Simulation summary

Q: What does Boltzmann equation in r2SCAN, with Ga's mass set to 27 give for CuAu-ordered GaAlN2 (P-4m2) (temperature: 300, grain: 20, mass of: Ga, mass: 27.0)?
A: The wave-like tunneling fraction of the lattice thermal conductivity at 300 K from the Boltzmann transport equation in r2SCAN with the mass of one element altered is 0.03 %, the relative weight of four-phonon processes in the scattering of heat-conducting phonons at 300 K after changing the mass of one atomic species (r2SCAN Boltzmann transport) is 2.1 %, the mean free path Λ$_{50}$ at which the normalized cumulative κ$_{lat}$ reaches 0.5 (r²SCAN BTE, one element's mass modified, T = 300 K) is 182.7 nm, the a-axis lattice thermal conductivity κ$_{lat}$ at 300 K with mass substitution on one element (r2SCAN, phonon BTE) is 239.83 W/(m·K), the b-axis lattice thermal conductivity at 300 K (BTE, r2SCAN) with the atomic mass of one element changed is 239.83 W/(m·K) and the phonon thermal conductivity in the c direction at 300 K from the BTE with r2SCAN force constants and one element assigned a different mass is 230.12 W/(m·K).

Q: What does Boltzmann equation in r2SCAN, with Cs's mass set to 39.1 give for CsSrBi (P4/nmm) (temperature: 300, mass of: Cs, mass: 39.1)?
A: The wave-like tunneling fraction of the lattice thermal conductivity at 300 K from the Boltzmann transport equation in r2SCAN with the mass of one element altered is 5.40 %, the relative weight of four-phonon processes in the scattering of heat-conducting phonons at 300 K after changing the mass of one atomic species (r2SCAN Boltzmann transport) is 14.0 %, the mean free path Λ$_{50}$ at which the normalized cumulative κ$_{lat}$ reaches 0.5 (r²SCAN BTE, one element's mass modified, T = 300 K) is 20.7 nm, the a-axis lattice thermal conductivity κ$_{lat}$ at 300 K with mass substitution on one element (r2SCAN, phonon BTE) is 1.13 W/(m·K), the b-axis lattice thermal conductivity at 300 K (BTE, r2SCAN) with the atomic mass of one element changed is 1.13 W/(m·K) and the phonon thermal conductivity in the c direction at 300 K from the BTE with r2SCAN force constants and one element assigned a different mass is 0.56 W/(m·K).

Q: What does Boltzmann equation in r2SCAN+rVV10, with Ba's mass set to 226 give for Ba$_{2}$AuAs (Fm$\bar{3}$m) (temperature: 300, mass of: Ba, mass: 226.0)?
A: The wave-like tunneling fraction of the lattice thermal conductivity at 300 K from the Boltzmann transport equation in r2SCAN with the mass of one element altered is 6.21 %, the relative weight of four-phonon processes in the scattering of heat-conducting phonons at 300 K after changing the mass of one atomic species (r2SCAN Boltzmann transport) is 23.6 %, the mean free path Λ$_{50}$ at which the normalized cumulative κ$_{lat}$ reaches 0.5 (r²SCAN BTE, one element's mass modified, T = 300 K) is 5.7 nm, the a-axis lattice thermal conductivity κ$_{lat}$ at 300 K with mass substitution on one element (r2SCAN, phonon BTE) is 1.02 W/(m·K), the b-axis lattice thermal conductivity at 300 K (BTE, r2SCAN) with the atomic mass of one element changed is 1.02 W/(m·K) and the phonon thermal conductivity in the c direction at 300 K from the BTE with r2SCAN force constants and one element assigned a different mass is 1.02 W/(m·K).

Task: estimate the Boltzmann equation in r2SCAN+rVV10, with Mg's mass set to 65.4 result for MgCd$_{2}$As$_{2}$ (I4$_{1}$/acd) (temperature: 300, mass of: Mg, mass: 65.4).
Answer: wave-like tunneling fraction of the lattice thermal conductivity at 300 K from the Boltzmann transport equation in r2SCAN with the mass of one element altered 33.89 %, relative weight of four-phonon processes in the scattering of heat-conducting phonons at 300 K after changing the mass of one atomic species (r2SCAN Boltzmann transport) 11.7 %, mean free path Λ$_{50}$ at which the normalized cumulative κ$_{lat}$ reaches 0.5 (r²SCAN BTE, one element's mass modified, T = 300 K) 51.5 nm, a-axis lattice thermal conductivity κ$_{lat}$ at 300 K with mass substitution on one element (r2SCAN, phonon BTE) 0.92 W/(m·K), b-axis lattice thermal conductivity at 300 K (BTE, r2SCAN) with the atomic mass of one element changed 0.92 W/(m·K) and phonon thermal conductivity in the c direction at 300 K from the BTE with r2SCAN force constants and one element assigned a different mass 0.75 W/(m·K)

Q: What does Boltzmann equation in r2SCAN+rVV10, with S's mass set to 9 give for ordered ZnSe$_{0.5}$S$_{0.5}$ (R3m) (temperature: 300, mass of: S, mass: 9.0)?
A: The wave-like tunneling fraction of the lattice thermal conductivity at 300 K from the Boltzmann transport equation in r2SCAN with the mass of one element altered is 0.51 %, the relative weight of four-phonon processes in the scattering of heat-conducting phonons at 300 K after changing the mass of one atomic species (r2SCAN Boltzmann transport) is 13.7 %, the mean free path Λ$_{50}$ at which the normalized cumulative κ$_{lat}$ reaches 0.5 (r²SCAN BTE, one element's mass modified, T = 300 K) is 275.9 nm, the a-axis lattice thermal conductivity κ$_{lat}$ at 300 K with mass substitution on one element (r2SCAN, phonon BTE) is 19.65 W/(m·K), the b-axis lattice thermal conductivity at 300 K (BTE, r2SCAN) with the atomic mass of one element changed is 19.65 W/(m·K) and the phonon thermal conductivity in the c direction at 300 K from the BTE with r2SCAN force constants and one element assigned a different mass is 17.41 W/(m·K).

Q: What does Boltzmann equation in r2SCAN+rVV10, with Cs's mass set to 23 give for CsInSe$_{2}$ (C2/c) (temperature: 300, mass of: Cs, mass: 23.0)?
A: The wave-like tunneling fraction of the lattice thermal conductivity at 300 K from the Boltzmann transport equation in r2SCAN with the mass of one element altered is 38.48 %, the relative weight of four-phonon processes in the scattering of heat-conducting phonons at 300 K after changing the mass of one atomic species (r2SCAN Boltzmann transport) is 27.0 %, the mean free path Λ$_{50}$ at which the normalized cumulative κ$_{lat}$ reaches 0.5 (r²SCAN BTE, one element's mass modified, T = 300 K) is 12.1 nm, the a-axis lattice thermal conductivity κ$_{lat}$ at 300 K with mass substitution on one element (r2SCAN, phonon BTE) is 0.52 W/(m·K), the b-axis lattice thermal conductivity at 300 K (BTE, r2SCAN) with the atomic mass of one element changed is 0.51 W/(m·K) and the phonon thermal conductivity in the c direction at 300 K from the BTE with r2SCAN force constants and one element assigned a different mass is 0.25 W/(m·K).

Q: What does Boltzmann equation in r2SCAN, with Li's mass set to 108 give for LiAlS2 (I-42d) (temperature: 300, mass of: Li, mass: 108.0)?
A: The wave-like tunneling fraction of the lattice thermal conductivity at 300 K from the Boltzmann transport equation in r2SCAN with the mass of one element altered is 2.17 %, the relative weight of four-phonon processes in the scattering of heat-conducting phonons at 300 K after changing the mass of one atomic species (r2SCAN Boltzmann transport) is 10.8 %, the mean free path Λ$_{50}$ at which the normalized cumulative κ$_{lat}$ reaches 0.5 (r²SCAN BTE, one element's mass modified, T = 300 K) is 212.5 nm, the a-axis lattice thermal conductivity κ$_{lat}$ at 300 K with mass substitution on one element (r2SCAN, phonon BTE) is 6.43 W/(m·K), the b-axis lattice thermal conductivity at 300 K (BTE, r2SCAN) with the atomic mass of one element changed is 6.43 W/(m·K) and the phonon thermal conductivity in the c direction at 300 K from the BTE with r2SCAN force constants and one element assigned a different mass is 6.48 W/(m·K).

Task: estimate the Boltzmann equation in r2SCAN, with Zn's mass set to 200 result for chalcopyrite ZnSiSb$_{2}$ (temperature: 300, mass of: Zn, mass: 200.0).
Answer: wave-like tunneling fraction of the lattice thermal conductivity at 300 K from the Boltzmann transport equation in r2SCAN with the mass of one element altered 0.93 %, relative weight of four-phonon processes in the scattering of heat-conducting phonons at 300 K after changing the mass of one atomic species (r2SCAN Boltzmann transport) 9.3 %, mean free path Λ$_{50}$ at which the normalized cumulative κ$_{lat}$ reaches 0.5 (r²SCAN BTE, one element's mass modified, T = 300 K) 356.0 nm, a-axis lattice thermal conductivity κ$_{lat}$ at 300 K with mass substitution on one element (r2SCAN, phonon BTE) 7.76 W/(m·K), b-axis lattice thermal conductivity at 300 K (BTE, r2SCAN) with the atomic mass of one element changed 7.76 W/(m·K) and phonon thermal conductivity in the c direction at 300 K from the BTE with r2SCAN force constants and one element assigned a different mass 7.82 W/(m·K)